Computed values

With optB88-vdW, we obtain for the RuAl2 (110) surface (Fm-3m) (10.2 Å slab) (remark: doubtful: it includes the strain energy of another functional's geometry) a surface energy of 1.58 J m⁻². With DFT (PBE), we obtain for the Ge3SSeTe (010) surface (Cm) (6.0 Å slab) a theoretical minimum direct band gap of 0.998 eV.